product complex of the gas-phase ligand exchange Rh(Me-amd)(CO)2 + GeH4 → RhH(CO)2 + GeH3N(C(CH3)(NCH3))(CH3), singlet; Me-amd: N,N'-dimethylacetamidinate by ωB97X-D3(BJ) -> Ge-N distance (bond that the reaction forms) 1.89 Å, Ge-N Mayer bond order (bond that the reaction forms) 0.81